formula, system, functional, remark, "free-surface segregation energy (substitutional, bulk TiSi2 reference, solute on the TiSi2 fracture face, negative = binding) [eV]"
S replacing Si at the N-terminated wurtzite AlN(000-1)/C54 TiSi2(001) coincidence interface, "one solute atom per 0.79 nm², matched at 4:9 surface cells, rotated by 0.1°, AlN strained by 2.5% and 1.9%, with a the shortest axis and c the longest", r2SCAN, "not checked against measurements; an idealized interface, with no sites tried inside the AlN; may depend strongly on the coverage; the conductor would break within itself first; the fracture surfaces are metastable", -2.36